crystal, symmetry, case, method, remark, surface energy [J/m²]
(010) InBi3Te6 surface, #36, 7.6 Å thick, SCAN+rVV10, doubtful: it includes the strain energy of another functional's geometry, 0.2